C8MoSi4Ti3 (R3m, no. 160), external pressure of 1.5 GPa
functional: r²SCAN
relative change in volume ΔV/V0: -0.745 %

C10H8N2S (P-1)
functional: HISS
calculated band gap: 4.44 eV